Simulation summary

the reaction Rh(EtCp)(chd)* → Rh(chd)* + (EtCp)* on Rh(111) precovered with 10.2 H per nm² (1.57 nm² cell, chd: 1,3-cyclohexadiene) was studied in rev-vdW-DF2 (remark: DFT didn't follow the whole path; the saddle is mainly another motion than the bond's breaking), where its length of the breaking Rh-C bond in the transition state equals 2.29 angstrom, its magnitude of the imaginary frequency at the transition state in the rigid-slab approximation equals 38 1/cm, its net Bader charge of the adsorbate at the transition state equals 0.23 e and its ZPE(TS) − ZPE(reactant state) equals -0.08 eV.